Simulation summary

DFT-LDA predicts that Ce-doped t-Hf$_{0.5}$Zr$_{0.5}$O$_2$ (P42/nmc, 6.25% Ce on cation sites) (on a (111) polar-phase template at -2% epitaxial strain, in its own energetically favored orientation, one Hf$_{15}$Zr$_{15}$Ce$_2$O$_{64}$ quasirandom configuration) (remark: not checked against measurements; the tetragonal cell is distorted, and is tetragonal only on average) has a mean optical permittivity of 5.40.
r2SCAN meta-GGA predicts that polar orthorhombic (Pca21) ZrO2 with Ce on 18.8% of the cation sites (stress-free, one quasi-random Zr26Ce6O64 cell) (remark: not checked against measurements) has a mean optical permittivity of 5.40.
r2SCAN meta-GGA predicts that polar orthorhombic (Pca21) HfO2 with Cr on 6.25% of the cation sites and compensating vacancies on 1.56% of the O sites (stress-free, one quasi-random Hf30Cr2O63 cell) (remark: not checked against measurements) has a mean optical permittivity of 4.75.
r2SCAN meta-GGA predicts that polar orthorhombic HfO$_2$ (space group 29) with cation-site Lu at 12.5% and compensating O vacancies on 3.12% of the O sublattice (zero pressure, one Hf$_{28}$Lu$_4$O$_{62}$ SQS) (remark: not checked against measurements) has a mean optical permittivity of 4.57.
DFT (PBEsol) gives tetragonal (P42/nmc) Hf$_{0.5}$Zr$_{0.5}$O$_2$ doped with Si on 3.12% of the cation sites, plus uncompensated vacancies on 1.56% of the O sites (zero pressure, one Zr$_{16}$Hf$_{15}$SiO$_{63}$ SQS) (remark: not checked against measurements) a mean optical permittivity of 5.55.
HSE06 hybrid DFT gives P42/nmc tetragonal Hf$_{0.5}$Zr$_{0.5}$O$_2$:(Y,F), Y on 6.25% of cation sites, F on 3.12% of anion sites (zero pressure, one Hf$_{15}$Zr$_{15}$Y$_2$O$_{62}$F$_2$ SQS) (remark: not checked against measurements; the tetragonal cell is distorted, and is tetragonal only on average) a mean optical permittivity of 4.47.
HSE06 hybrid DFT predicts that P21/c Hf$_{0.5}$Zr$_{0.5}$O$_2$ with 18.8% of the cations replaced by Ti (zero pressure, one Hf$_{13}$Zr$_{13}$Ti$_6$O$_{64}$ SQS) (remark: not checked against measurements) has a mean optical permittivity of 4.61.
DFT (PBEsol) gives Er-doped monoclinic ZrO$_2$ (P21/c) with Er on 6.25% of cation sites and charge-compensating vacancies on 1.56% of O sites (zero pressure, one Zr$_{30}$Er$_2$O$_{63}$ SQS) (remark: not checked against measurements) a mean optical permittivity of 5.20.
r2SCAN meta-GGA predicts that Sc/Ta co-doped tetragonal Hf$_{0.5}$Zr$_{0.5}$O$_2$ (P42/nmc) with 3.12% Sc and 3.12% Ta on the cation sites (zero pressure, one Hf$_{15}$Zr$_{15}$ScTaO$_{64}$ SQS) (remark: not checked against measurements) has a mean optical permittivity of 4.92.
r2SCAN+rVV10 predicts that P21/c Hf$_{0.5}$Zr$_{0.5}$O$_2$ co-doped with 3.12% Gd and 3.12% Ga on the cation sublattice, charge-compensated by vacancies on 1.56% of O sites (zero pressure, one Hf$_{15}$Zr$_{15}$GdGaO$_{63}$ SQS) (remark: not checked against measurements) has a mean optical permittivity of 4.68.
HSE06 hybrid DFT gives P21/c HfO$_2$ with 50% of the cations replaced by Zr (zero pressure, one Hf$_{16}$Zr$_{16}$O$_{64}$ SQS) (remark: not checked against measurements) a mean optical permittivity of 4.39.
DFT (PBEsol) gives polar orthorhombic (Pca21) ZrO2 with Ga on 6.25% of the cation sites and compensating vacancies on 1.56% of the O sites (stress-free, one quasi-random Zr30Ga2O63 cell) (remark: not checked against measurements) a mean optical permittivity of 5.44.
DFT (PBEsol) predicts that P21/c ZrO$_2$ co-doped with 6.25% La and 3.12% Si on the cation sublattice, charge-compensated by vacancies on 1.56% of O sites (zero pressure, one Zr$_{29}$La$_2$SiO$_{63}$ SQS) (remark: not checked against measurements) has a mean optical permittivity of 5.15.
DFT (PBEsol) predicts that Sn-doped t-HfO$_2$ (P42/nmc, 18.8% Sn on cation sites) (zero pressure, one Hf$_{26}$Sn$_6$O$_{64}$ SQS) (remark: not checked against measurements; the tetragonal cell is distorted, and is tetragonal only on average) has a mean optical permittivity of 5.09.
DFT-LDA predicts that monoclinic (P21/c) HfO2 with Sc on 9.38% of the cation sites and P on 9.38% of the cation sites (stress-free, one quasi-random Hf26Sc3P3O64 cell) (remark: not checked against measurements) has a mean optical permittivity of 4.81.
DFT (PBEsol) predicts that P21/c HfO$_2$ co-doped with 12.5% Ta on the cation sublattice and 6.25% N on the anion sublattice (zero pressure, one Hf$_{28}$Ta$_4$O$_{60}$N$_4$ SQS) (remark: not checked against measurements) has a mean optical permittivity of 5.34.
DFT (PBEsol) gives Sc/V co-doped tetragonal ZrO$_2$ (P42/nmc) with 3.12% Sc and 3.12% V on the cation sites (zero pressure, one Zr$_{30}$ScVO$_{64}$ SQS) (remark: not checked against measurements) a mean optical permittivity of 5.63.
DFT-LDA gives Ba-doped tetragonal (P42/nmc) HfO$_2$ with Ba on 3.12% of cation sites and compensating vacancies on 1.56% of O sites (on a (111) polar-phase template at -1% epitaxial strain, in its own energetically favored orientation, one Hf$_{31}$BaO$_{63}$ quasirandom configuration) (remark: not checked against measurements; the tetragonal cell is distorted, and is tetragonal only on average) a mean optical permittivity of 5.18.
DFT (PBEsol) gives Ba-doped monoclinic Hf$_{0.5}$Zr$_{0.5}$O$_2$ (P21/c) with Ba on 3.12% of cation sites and charge-compensating vacancies on 1.56% of O sites (zero pressure, one Zr$_{16}$Hf$_{15}$BaO$_{63}$ SQS) (remark: not checked against measurements) a mean optical permittivity of 5.12.
DFT (PBEsol) gives Ti-doped t-Hf$_{0.5}$Zr$_{0.5}$O$_2$ (P42/nmc, 12.5% Ti on cation sites) (on a (001) polar-phase template at 0% epitaxial strain, in its own energetically favored orientation, one Hf$_{14}$Zr$_{14}$Ti$_4$O$_{64}$ quasirandom configuration) (remark: not checked against measurements; the tetragonal cell is distorted, and is tetragonal only on average) a mean optical permittivity of 5.49.
r2SCAN+rVV10 gives tetragonal (P42/nmc) ZrO2 with In on 12.5% of the cation sites and Ta on 12.5% of the cation sites (stress-free, one quasi-random Zr24In4Ta4O64 cell) (remark: not checked against measurements) a mean optical permittivity of 5.04.
r2SCAN+rVV10 predicts that Tb-doped monoclinic Hf$_{0.5}$Zr$_{0.5}$O$_2$ (P21/c) with Tb on 12.5% of cation sites and charge-compensating vacancies on 3.12% of O sites (zero pressure, one Hf$_{14}$Zr$_{14}$Tb$_4$O$_{62}$ SQS) (remark: not checked against measurements) has a mean optical permittivity of 4.61.
r2SCAN meta-GGA gives monoclinic (P21/c) Hf0.5Zr0.5O2 with Cr on 12.5% of the cation sites and compensating vacancies on 3.12% of the O sites (stress-free, one quasi-random Hf14Zr14Cr4O62 cell) (remark: not checked against measurements) a mean optical permittivity of 4.80.
DFT (PBEsol) gives P21/c Hf$_{0.5}$Zr$_{0.5}$O$_2$ with 12.5% of the cations replaced by Sn (zero pressure, one Hf$_{14}$Zr$_{14}$Sn$_4$O$_{64}$ SQS) (remark: not checked against measurements) a mean optical permittivity of 5.11.